Computed values

Within ωB97M-V/C-PCM//B3LYP-D4, the aqueous cleavage of the Si-O bond of SiF3-OSi(OH)3 (a cluster model of SiO2) by H3PO4 (no further explicit waters, etchant at 1 mol/L, associative path) (remark: this method missed its lab check; the change with temperature is unreliable) is found to have a log10 of the Eyring rate constant per bond (s⁻¹) at 80 °C and 1 M etchant of 2.5 and a log10 of the Eyring rate constant per bond (s⁻¹) at 160 °C and 1 M etchant of 2.7. the attack of HF2⁻ on SiH(CH3)2-OSiH3 (a cluster representing a silylated oxide or low-κ dielectric film) that breaks the Si–O bond in water (extra explicit waters: 3, etchant: 1 M, mechanism: associative) was studied in ωB97M-V/C-PCM//B3LYP-D4 (remark: this method missed its lab check; the change with temperature is unreliable), where its log10 of the Eyring rate constant per bond (s⁻¹) at 80 °C and 1 M etchant equals -0.9. Within PBE0-D3(BJ)/SMD//B3LYP-D4, Ti-N scission by HF at an oxidized Ti nitride surface (aqueous, cluster model TiF3-NHTi(OH)3) (3 additional explicit water molecules, 1 M etchant, pathway in which the metal first binds the incoming group) (remark: this method missed its lab check; the change with temperature is unreliable; the metal has fewer neighbors than in many solids, so may react far more easily than its film; the metal may hold too few waters; ωB97M-V's barriers on metals are below measured ones; forms with a further bridge, which can be much lower, were left out) is found to have a log10 of the Eyring rate constant per bond (s⁻¹) at 80 °C and 1 M etchant of 7.3. the Si-O bond-breaking step in the wet etch of Si(CH3)2(OH)-OSiH3 (low-k organosilicate glass cluster model) by aqueous F⁻ with NH4⁺ (1 M pre-complexed etchant, +3 explicit H2O, associative route) was studied in ωB97M-V/C-PCM//B3LYP-D4 (remark: this method missed its lab check; the change with temperature is unreliable), where its common logarithm of the transition-state theory (TST) rate per bond per second with 1 molar pre-associated etchant at 80 °C equals 0.7. the aqueous oxidation of the Si-Si bond of SiH2F-SiH3 (a cluster model of silicon) by H2O2 with HF (3 further explicit waters, etchant at 1 mol/L, its parts already together, one-step oxidation) was studied in DLPNO-CCSD(T)/CBS//B3LYP-D4 plus ωB97M-V/SMD solvation (remark: this method missed its lab check; the change with temperature is unreliable), where its common logarithm of the transition-state theory (TST) rate per bond per second with 1 molar pre-associated etchant at 80 °C equals -0.7. the aqueous cleavage of the Si-Si bond of Si(OH)-Si at a corner of a ten-atom cage cut from silicon and capped with H, as on a (111) face (a cluster model of silicon) by water (helped by H3PO4) (extra explicit waters: 3, etchant: 1 M, mechanism: associative) was studied in PBE0-D3(BJ)/SMD//B3LYP-D4 (remark: this method missed its lab check; the change with temperature is unreliable), where its log10 of the Eyring rate constant per bond (s⁻¹) at 80 °C and 1 M etchant equals -3.3 and its log10 of the Eyring rate constant per bond (s⁻¹) at 160 °C and 1 M etchant equals -2.2. the aqueous oxidation of the Si-As bond of SiH2(OH)-AsH2 (a cluster model of arsenic-doped silicon) by ClO⁻ (microsolvated by 3 additional waters, 1 mol/L etchant, concerted oxidation) was studied in r²SCAN-D4/SMD//B3LYP-D4 (remark: this method missed its lab check; the change with temperature is unreliable; only the oxidant's O transfer was searched, and its Cl transfer may be much faster), where its log10 of the Eyring rate constant per bond (s⁻¹) at 80 °C and 1 M etchant equals 6.5. Within r²SCAN-D4/SMD//B3LYP-D4, Si–N bond cleavage in Si(CH3)2(NH2)-NHSiH3 (SiCN cluster model) by HF2⁻ and NH4⁺ in aqueous solution (1 M pre-complexed etchant, +3 explicit H2O, associative route) (remark: this method missed its lab check; the change with temperature is unreliable; probably overstates the barrier, as another protonated group would leave first; ωB97M-V's Si-N barriers are far below those from measured etch rates) is found to have a common logarithm of the transition-state theory (TST) rate per bond per second with 1 molar pre-associated etchant at 80 °C of 7.7.